1. LaMgSi (space group I4<sub>1</sub>md), (1 1 0) facet, thickness t = 6.1 Å: LDA density of states within about 0.2 eV of the Fermi energy 0.865 states/eV per atom
2. MnFeCo (space group P3m1), (11-20) surface, 4.8 Å film: PBE (remark: doubtful) density of states within about 0.2 eV of the Fermi energy 1.766 states/eV per atom